Calculated properties

compound  symmetry  theory  static dielectric constant ε0
LiMnPO4  Pnma  r2SCAN+U, with HSE06's ε∞  9.3